First-principles data

RuO4 adsorbed on a full inhibitor layer of hexafluoroacetylacetone (enol) (bound by Hhfac → C5HO2F6* + ½ H2; 2.8 per nm²), less one molecule per cell, on TiN (100), bare (1.78 nm² cell, gas at 10 Pa) was studied in transition-state theory on rev-vdW-DF2//r²SCAN+rVV10 (remark: not checked against measurements; its electronic state is in doubt; with estimated vibrations), where its log10 θeq of the intact molecule at 250 °C, neglecting reactions equals 0.0.

(cyclopentadienyl)tris(dimethylamido)hafnium adsorbed on a full inhibitor layer of 1-hexyne (bound by BuCCH + OH* → C6H9* + H2O; 5.0 per nm²) on amorphous HfO2 film surface with an areal OH density of 6.7/nm² (1.19 nm² cell, gas at 10 Pa) was studied in transition-state theory on rev-vdW-DF2//r²SCAN+rVV10 (remark: not checked against measurements; one patch of a glass that a learned potential made; with estimated vibrations), where its log10 θeq of the intact molecule at 250 °C, neglecting reactions equals -8.9.

The reaction CoCp(CO)2 → Co(C5H5)(CO)* + CO (CoCp(CO)2 = dicarbonyl(cyclopentadienyl)cobalt) at a full inhibitor layer of bis(dimethylamino)dimethylsilane (bound by SiMe2(NMe2)2 + H* → SiC4H12N* + C2H7N; 2.1 per nm²) on amorphous SiO2 film surface with an areal OH density of 4.1/nm² (1.45 nm² cell, gas at 10 Pa) was studied in transition-state theory on optB88-vdW//r²SCAN+rVV10 (remark: not checked against measurements; its electronic state is in doubt; one patch of a glass that a learned potential made; the slab has a lower form; with estimated vibrations), where its log10 of the surface reaction rate constant relative to the adsorbed state, k in s⁻¹, T = 250 °C equals -8.0.

Bis(acetylacetonato)dioxomolybdenum adsorbed on a full inhibitor layer of acetic acid (bound by AcOH + OH* → C2H3O2* + H2O; 5.4 per nm²) on amorphous Al2O3 film surface with an areal OH density of 7.2/nm² (1.11 nm² cell) was studied in HSE06-D3(BJ)//r²SCAN+rVV10 (remark: not checked against measurements; crowded by its periodic images; one patch of a glass that a learned potential made; the reference layer relaxed to a lower form; the slab has a lower form), where its molecular adsorption energy (negative if bound) equals -0.99 eV.